First-principles data

rhombohedral NaH6TeO6F (R3), neutral missing hydrogen atom (VH) (site 1 of 2), 30-atom supercell, elemental reference states
functional: DFT-PBE
defect formation energy: 3.13 eV

LaAl2Ge2 (P-3m1), Sb substituting for Ge, 1 in 12
functional: optB86b-vdW
near-Fermi-level density of states (DOS, window half-width ≈ 0.4 eV): 0.378 states/eV per atom

GeBi2Te4 (R3m), neutral Ge-on-Bi antisite (site 2 of 2), 28-atom cell, from the pure elements
functional: rVV10
defect formation energy: 0.35 eV

FeB-type HfSi(001) surface, 12.9 Å thick
functional: DFT (LDA)
near-Fermi-level density of states (DOS, window half-width ≈ 0.2 eV): 0.605 states/eV per atom

M'-type GdTaO4, zirconium substituting for tantalum (ZrTa), 1/4 substitution
functional: SevenNet-l3i5 (machine-learned potential)
substitutional energy: 1.11 eV

monoclinic CdMg2Zn2O5 (Cm)
functional: DFT-PBE
remark: doubtful
harmonic average of the effective mass of holes over crystal directions: 0.721 m_0

trigonal NbMoCN (P3m1)
functional: rSCAN
near-Fermi-level density of states (DOS, window half-width ≈ 0.4 eV): 0.327 states/eV per atom

monoclinic ordered AgBr0.5I0.5(100) surface (C2/m), 19.2 Å thick
functional: DFT-PBE
remark: doubtful: the cells may differ in a second way, such as a distortion that only some of them made, so their differences needn't come from the stated change
γ_surf: 0.00 J/m²

tetragonal Fe4Co(001) surface (I4/mmm), 14.3 Å thick
functional: MEAM (force field)
γ_surf: 2.52 J/m²

MoSi2-type Hf2Cu (I4/mmm), with -0.8% equibiaxial strain applied parallel to (001)
functional: rev-vdW-DF2
near-Fermi-level density of states (DOS, window half-width ≈ 0.4 eV): 0.563 states/eV per atom

α-quartz SiO2 (P3221), (0001) surface, 9.1 Å film
functional: DFT (r2SCAN)
electron affinity χ: 4.41 eV
observed: SiO2 (amorphous): electron affinity = 0.9 eV (300 K, approximate)

rhombohedral Ag2Ti3TeP6O24 (R3)
functional: SCAN
remark: doubtful: it includes the strain energy of another functional's geometry
E_form: -2.43 eV/atom